DFT results

Calculations on an O atom (bonded to 1 In and 3 Zn at 1.87 to 2.20 Å) in amorphous InGaZnO4 (defect-free, quenched sample 2) with r2SCAN with semicore states (remark: such values missed their lab check; a learned potential made the glass) yield a ¹⁷O quadrupole coupling C_Q (eQV_zz/h) of -2.57 MHz.